Computed values

Formula  Space group  System  Method  Remark  Result  experiment
Al₂BPAs₂(112̄0) slab  P3m1  film 9.4 angstroms in thickness  r2SCAN meta-GGA  -  theoretical band gap 0.80 eV  -
ordered Mg₀.₄Cd₀.₆S₀.₆Se₀.₄  Imm2  -  DFT (PBEsol)  -  theoretical largest energy gap near the Fermi level 1.319 eV; theoretical occupied-unoccupied gap 1.319 eV  -
nickel aluminum sulfide (Ni₅AlS₂)  I4/mmm  -  PBEsol+DMFT  -  largest screened d-shell local moment in the paramagnetic phase 0.086 μ_B; largest instantaneous d-shell magnetic moment 1.031 μ_B; mass enhancement m*/m 1.372  -
sodium rhodium fluoride (NaRhF₆)  Fm3̄m  -  SevenNet-l3i5 (machine-learned potential)  -  mean atomic volume 18.1 A^3/atom  -
ZrNbNi2Si4  P4mm  -  r2SCAN meta-GGA  -  near-Fermi-level density of states (DOS, window half-width ≈ 0.4 eV) 0.562 states/eV per atom  -
intermetallic CuNi₂Ag₃Al₂  Pmm2  -  HSEsol  -  theoretical band gap 0.00 eV  -
lithium cerium nitride (Li₂CeN₂)  P3̄m1  (101̄1) surface plane, film 5.4 angstroms in thickness  r2SCAN meta-GGA  -  ionization potential (IP) 3.37 eV  -
bismuth cobalt oxide (BiCoO₃)  Pnma  Bi_Co× center, 40 atoms/cell  r2SCAN meta-GGA  -  near-Fermi-level density of states (DOS, window half-width ≈ 0.4 eV) 0.201 states/eV per atom; degree of spin polarisation around E_F -42.06 %; total magnetic moment per cell 7.999 μ_B; maximum site-projected spin moment 2.634 μ_B  -
HfTaN2  P-3m1  (10-10) surface, 7.7 Å film  r2SCAN meta-GGA  -  theoretical band gap 0.00 eV  -
intermetallic RhPdBi₄  P4/mmm  -  PET-MAD-S 1.6 (machine-learned potential)  -  Hill shear modulus 15.88 GPa; polycrystalline Young's modulus (Hill) 44.58 GPa; single-crystal elastic constant C11 100.4 GPa; single-crystal elastic constant C12 80.86 GPa; single-crystal elastic constant C13 53.14 GPa; single-crystal elastic constant C33 122.2 GPa  -
D024 TiPt3  P63/mmc  Cu substituting for Pt (site 2 of 2), 1 in 24  HSE06 hybrid DFT  -  near-Fermi-level density of states (DOS, window half-width ≈ 0.4 eV) 0.291 states/eV per atom  -
magnesium antimonide (Mg₁₅Sb)  P6̄m2  V_Mg× center (site 2 of 5), Sb-rich environment, 48 atoms per supercell  PET-OMat-S (machine-learned potential)  -  defect formation energy 0.79 eV  -
zircon-type CrLuO₄(110) slab  -  film 4.9 angstroms in thickness  DFT (PBEsol)  -  WF 5.06 eV  -
lanthanum rhodium cobalt arsenide (LaRhCoAs₂)  P4/nmm  Ga_As center (5-fold site), Ga doping level: 25%  PBEsol+DMFT  -  largest screened d-shell local moment in the paramagnetic phase 0.167 μ_B; largest instantaneous d-shell magnetic moment 1.394 μ_B  -
platinum silicide (Pt₃Si)  I4/mcm  -  r2SCAN meta-GGA  -  unit-cell parameter a 5.489 Å; length of lattice vector c 7.823 Å; crystal density 17.29 g/cm^3; mean nearest-neighbor separation 2.492 Å; mean nearest-neighbour (NN) distance of silicon for a coordination number of 12 2.769 Å  a = 5.46, c = 7.86 Å (U3Si type); Pt3Si (α, low-temperature, GePt3 type, C2/m): density 17.56 g/cm³
ordered In₀.₇₅Al₀.₂₅P₀.₅As₀.₅  P3m1  P_Al× center, 32 atoms/cell  r2SCAN meta-GGA  -  theoretical occupied-unoccupied gap 0.075 eV  -
hafnium titanium vanadium nitride (Hf₄TiVN₄)  Cm  -  SCAN  -  near-Fermi-level density of states (DOS, window half-width ≈ 0.4 eV) 0.430 states/eV per atom  -
VMo₃Se₆Te₂  Cm  Al_Mo center (next to 6 Se), 1/6 substitution  r2SCAN+D3(BJ)  -  near-Fermi-level density of states (DOS, window half-width ≈ 0.4 eV) 0.400 states/eV per atom; degree of spin polarisation around E_F 13.47 %; total magnetic moment per cell 3.924 μ_B; maximum site-projected spin moment 1.351 μ_B  -
intermetallic Sc₅Co₂(110) slab  C2/c  film 10.8 angstroms in thickness  BEEF-vdW  -  near-Fermi-level density of states (DOS, window half-width ≈ 0.2 eV) 1.091 states/eV per atom  -
Ga₃ZnPd₂Ir₄Fe₂Ti₄  Fmm2  -  HSE06 hybrid DFT  -  near-Fermi-level density of states (DOS, window half-width ≈ 0.4 eV) 0.329 states/eV per atom; degree of spin polarisation around E_F 13.74 %; maximum site-projected spin moment 2.717 μ_B  -
calcium ruthenium copper silicide (CaRuCuSi₂)  I4̄m2  (100) surface plane, film 8.0 angstroms in thickness  HSE03  -  WF 3.91 eV  -
As₂Se₃  C2/m  Nb_As center (3-fold site), 1/12 substitution  DFT (PBEsol)  doubtful: it includes the strain energy of another functional's geometry  substitution energy E_sub -0.22 eV  -
ScPS4  -  neutral S vacancy (site 4 of 4) in a sheet, 36-atom cell, from the pure elements  DFT (PBEsol)  -  defect formation energy 1.44 eV  -
intermetallic NbVMo₃(110) slab  Cmcm  film 8.5 angstroms in thickness  DFT (PBEsol)  -  surface energy γ 3.19 J/m²  -
intermetallic TaW₂  C2/m  -  r2SCAN meta-GGA  -  unit-cell parameter a 10.18 Å; b 3.201 Å; length of lattice vector c 6.438 Å; crystal density 18.36 g/cm^3; mean nearest-neighbor separation 2.752 Å; lattice parameter β (conventional cell) 108.8 degrees  -
GeSi₂O₆(010) slab  C2/c  film 11.1 angstroms in thickness  DFT (PBEsol)  -  surface energy γ 1.91 J/m²  -
ScSbTe(100) slab  I4/mmm  film 6.2 angstroms in thickness  SCAN+rVV10  -  WF 4.77 eV  -
intermetallic Mg₂NiGa₃  Cmcm  -  HSE12  -  theoretical band gap 0.00 eV  -
AuK₂AsS₄  P2₁/m  S_Au× center, 32 atoms/cell  r2SCAN meta-GGA  -  theoretical largest energy gap near the Fermi level 0.846 eV; theoretical occupied-unoccupied gap 0.722 eV  -
In5Al3As8  Cm  neutral In vacancy (site 2 of 5), 32-atom cell, from the pure elements  r2SCAN+D3(BJ)  doubtful: it includes the strain energy of another functional's geometry  defect formation energy 3.86 eV  -
PbMgSSe(112̄0) slab  P6̄m2  film 8.0 angstroms in thickness  SCAN+rVV10  -  ionization potential (IP) 5.43 eV  -
intermetallic VMo₇  P4/mmm  Fe_Mo center (site 2 of 4), 1/28 substitution  DFT (PBEsol)  -  near-Fermi-level density of states (DOS, window half-width ≈ 0.4 eV) 0.616 states/eV per atom; degree of spin polarisation around E_F 6.99 %; total magnetic moment per cell 2.409 μ_B; maximum site-projected spin moment 2.127 μ_B  -